Simulation summary

At the PBEsol level, WSiC2 [Pmc21] shows a bulk elastic modulus of 243 GPa.
At the rVV10 level, Sb2STeSe [P2/m] shows a bulk elastic modulus of 37 GPa.